Al2O3 on Al0.25Ga0.75N(0001), Ga atom (bonded to 1 O at 1.88 Å, 2 N at 1.91 Å and 1 F at 1.92 Å; bonded to the added F; 0.8 Å into the Al0.25Ga0.75N from the interface at the Ga face (0001) of Al0.25Ga0.75N) at an N vacancy with added F (charge 0; 0.6 Å into the Al0.25Ga0.75N from the interface at the Ga face (0001) of Al0.25Ga0.75N) in a stack | HSE06 (remark: one small model of the interface; the glass has partly ordered) | intrinsic-atomic-orbital (IAO) charge of Ga (ground state) 1.00 e
pseudomorphic AlAs on GaAs(001), Ga atom (bonded to 4 As at 2.46 Å; 2.1 Å into the GaAs from the interface) in a stack | HSE06 (remark: one small model of the interface) | intrinsic-atomic-orbital (IAO) charge of Ga (ground state) 0.09 e
amorphous Al2O3 on β-Ga2O3(-201), Ga atom (bonded to 5 O at 1.86 to 2.02 Å; 2.4 Å from the defect's centre; at the interface) at an O vacancy (charge +2; 0.8 Å into the β-Ga2O3 from the interface) in a stack | HSE06 (remark: one small model of the interface; the glass has partly ordered; includes a wider rearrangement of the stack) | intrinsic-atomic-orbital (IAO) charge of Ga (ground state) 1.16 e